Simulation summary

## cubic Gd2O3
r²SCAN0 results
lattice parameter along the a axis: 10.785 Å
experiment: a = 10.79 Å

## CaWO4 in I41/a, on the r2SCAN structure
r²SCAN with spin-orbit coupling, by independent particles and with the shift to HSE06's gap results
high-frequency dielectric constant: 3.90
experiment: electronic permittivity 3.5 (single crystal, along c)